Calculated properties

* bare, unpassivated (110) InP, surface In atom (bonded to 3 P, and to Cl of the adsorbate; 0.3 Å below the adsorbate-free surface's top heavy atom) beside reacted Si2Cl6 (split into Cl5Si2 (on P) and Cl (on In)), at a coverage of 0.68/nm²: r²SCAN+rVV10 (remark: other products may be lower) shortest bond length In-P 2.51 Å, longest bond length In-P 2.66 Å, bond length In-Cl (to the adsorbate) 2.39 Å